Computed values

Formula	Symmetry	Theory	Remark	Total-energy difference E − E(ordered P63) [meV per atom]
SnSiO4	P321	vdW-DF	doubtful: it includes the strain energy of another functional's geometry	-10.66